Simulation summary

According to r2SCAN+rVV10, Y3CoTe (P21/m) has a density of states within about 0.2 eV of the Fermi energy of 0.634 states/eV per atom.

According to mBEEF, MnPt7 (Cmmm) (-1.5% biaxial strain in the (001) plane) has a density of states within about 0.2 eV of the Fermi energy of 1.058 states/eV per atom, a spin polarization around the Fermi energy of 14.54 % and a maximum spin magnetic moment on a single atom of 4.069 Bohr magnetons.

At the PBEsol level, Ce3Co2Zn2 (No. 12) (pressurized to 6 GPa) shows a density of states within about 0.2 eV of the Fermi energy of 1.510 states/eV per atom.

According to LDA (VWN), Co2B3 (P63/mmc) has a density of states within about 0.2 eV of the Fermi energy of 0.454 states/eV per atom.

At the LDA level, Sn2Cd3Se2Te3 (No. 44) shows a density of states within about 0.2 eV of the Fermi energy of 0.185 states/eV per atom.

At the SCAN level, MgCuSTe (No. 123) shows a density of states within about 0.2 eV of the Fermi energy of 0.407 states/eV per atom and an average electron speed at the Fermi level of 4.870 10⁵ m/s.

According to PBEsol, CaYAu2Sn2 (No. 164) has a density of states within about 0.2 eV of the Fermi energy of 0.486 states/eV per atom, a Voigt–Reuss–Hill shear modulus of 31.34 GPa, a Young's modulus (Voigt–Reuss–Hill average) of 80.27 GPa, a stiffness matrix element C11 of 136.5 GPa, a stiffness matrix element C12 of 48.45 GPa and a stiffness matrix element C13 of 42.74 GPa.

According to HLE17, NiAs-type niobium monosulfide (No. 194) (under uniaxial strain of -1.5% in the [1-100] direction) has a density of states within about 0.2 eV of the Fermi energy of 0.745 states/eV per atom and an average electron speed at the Fermi level of 4.866 10⁵ m/s.